Computed values

triclinic Zn2Fe(PO4)2 (space group P-1) by r2SCAN+U → average on-site force constant of Zn 189 N/m, average on-site force constant of Fe 136 N/m, average on-site force constant of P 1013 N/m, average on-site force constant of O 349 N/m
orthorhombic ZrNbP (space group Pnma) by r²SCAN → theoretical energy band gap 0.00 eV
YBO3 (space group R-3c) by r²SCAN (remark: without LO-TO splitting) → highest phonon wavenumber at q = 0 (without LO–TO splitting) 1242 cm-1
monoclinic BeSiAsP (space group Cc), electron transport by r2SCAN + spin-orbit coupling → maximum power factor per unit relaxation time (PF/τ) at 300 K 12 ×10¹⁰ W/(m K² s), maximum power factor per unit relaxation time (PF/τ) at 600 K 31 ×10¹⁰ W/(m K² s), maximum power factor per unit relaxation time (PF/τ) at 900 K 58 ×10¹⁰ W/(m K² s)
Zn2SnSe4 (space group I-4), at 300 K by r2SCAN+rVV10 → size of cubic forces relative to harmonic forces in per cent for classical thermal motion 19, 4ph percentage of the scattering rate of heat-carrying modes 9, percentage of κ_lat carried by phonon coherences 1
BaRh(PO4)2 (space group C2/m), at 300 K by r²SCAN → frequency ω at which the normalized cumulative κL reaches 50% 83 cm-1, frequency ω at which the normalized cumulative κL reaches 90% 359 cm-1
hexagonal La3CuGeS7 (space group P63) by r²SCAN (remark: signs depend on the cell's orientation) → Pockels tensor component r33 (electronic part) 0.32 pm/V, Pockels tensor component r51 (electronic part) -0.51 pm/V, Pockels tensor component r13 (electronic part) -0.49 pm/V, Pockels tensor component r41 (electronic part) 0.00 pm/V
monoclinic Hf3N4 (space group C2/m), T/K = 300 by r²SCAN → phononic part of the thermal conductivity for heat flow along the crystallographic a axis 10 W/m·K, κL,b 18 W/m·K, κL along c 11 W/m·K
trigonal Pd3As2S8 (space group P-3m1), T/K = 300 by r2SCAN+rVV10 → median phonon MFP for thermal transport 47 nm, median vg (heat carriers) 1.6 km/s, median relaxation time τ of the heat carriers 25 ps
monoclinic Sr2ErRuO6 (space group P21/c) by r²SCAN → rms vibrational amplitude of Ru in the a direction at 298 K 0.052 Å, √⟨u_b²⟩ of Ru at 298 K 0.052 Å, square root of the c-axis mean-square displacement (MSD) of Ru at 298 K 0.053 Å, rms vibrational amplitude of O in the a direction at 298 K 0.087 Å, √⟨u_b²⟩ of O at 298 K 0.090 Å, square root of the c-axis mean-square displacement (MSD) of O at 298 K 0.088 Å
monoclinic ZnScMo3O8 (space group Cc), T/K = 300 by r2SCAN+U → CV per unit volume 2.61 MJ/(m³ K)
C6H10CdCl4N2 (space group P21/c), electrons by r2SCAN + spin-orbit coupling → thermoelectric power (TEP) at 600 K with doping of 1e+18 per cubic centimetre -601 μV K⁻¹, thermoelectric power (TEP) at 600 K with doping of 1e+19 per cubic centimetre -403 μV K⁻¹, thermoelectric power (TEP) at 600 K with doping of 1e+20 per cubic centimetre -208 μV K⁻¹, thermoelectric power (TEP) at 600 K with doping of 1e+21 per cubic centimetre -42 μV K⁻¹